First-principles data

the gas-phase oxidative addition Ni(PF3)3 + H2 → NiH2(PF3)3 / ωB97X-D3(BJ) / Hirshfeld charge on the Ni in the first reactant: -0.19 e / H-H distance (reacting bond in the second reactant): 0.76 Å / H-H Mayer bond order (reacting bond in the second reactant): 1.00